DFT results

Calculations on P on O's site in α-Al2O3 (R-3c) (charge 0, spin 1/2, about C2 symmetry, nucleus: Al with 6 O at 1.86 to 1.97 Å, 4.71 Å from the atom with the most spin, mean of 2 alike) with HSE yield a ²⁷Al CQ of 1.97 MHz, a ηQ of 0.27, a Voronoi spin population of the atom of 0.005 electrons, an integrated s spin density inside the atomic PAW sphere of 0.001 electrons, a p-projected spin magnetization within the atom's PAW sphere of 0.002 electrons and a d-orbital spin population in the atom's PAW sphere of 0.001 electrons. Calculations on P on N's site in wurtzite AlN (P63mc) (charge +3, spin 1/2, about C1 symmetry, nucleus: Al with 3 N at 1.83 to 1.86 Å and 1 P at 2.49 Å, 2.49 Å from the atom with the most spin) with r²SCAN on HSE06 geometries (remark: a lower, rearranged state exists) yield a ²⁷Al CQ of 19.4 MHz and a Voronoi spin population of the atom of 0.050 electrons.